Crystal	Symmetry	System	Functional	Remark	Result
stannite Cu2HgSnS4	-	P substituting for Hg, 1 in 4	r²SCAN	-	lattice constant a 5.579 Å; lattice constant c 10.92 Å; mean distance from the doped site to its 4 nearest neighbours 2.437 Å; change in volume per atom -0.639 %
RbLaTl2Br6	R3	-	GGA-PBEsol	-	mean electronic relative permittivity 3.493; long-wavelength refractive index (mean over directions) 1.869
Au5Cu4	I4/mmm	(001) surface, 5.5 Å film	HSE	doubtful: the k-mesh, or the interpolation on it, may be too coarse	work function 4.45 eV
TaCrAlC	-	thin film exposing the (10-10) face, about 8 Å thick (on the ordered crystal's own axes), with Ti for the outermost Al	r²SCAN	doubtful	work function 3.97 eV
Zr8Al2C3N3	P-3m1, #164	P substituting for C (site 1 of 2), 1 in 9	r²SCAN	-	lattice constant a 3.321 Å; lattice constant c 25.09 Å; mean distance from the doped site to its 6 nearest neighbours 2.467 Å; change in volume per atom 1.512 %
SnSb3	R-3m	Al substituting for Sb, 1 in 24	GGA-PBEsol	-	substitution energy 0.43 eV
Hf5Ru4Co	P4/mmm, #123	(101) surface plane, 12.5 Å film	DFT-LDA	-	density of states within about 0.2 eV of the Fermi level 0.565 states/eV per atom
W2Si3Ge	Amm2, #38	(010) surface plane, 6.9 Å film	r²SCAN	-	mean distance to the nearest neighbour 2.521 Å; distance between the film's outermost nuclei 5.103 Å; shortest distance between two atoms 2.466 Å